compound	space group	case	functional	defect formation enthalpy ΔHf [eV]
polar orthorhombic hafnium dioxide	Pca2_1, #29	neutral O monovacancy (3-fold site), 24-atom cell, O-rich	GGA-PBE	6.3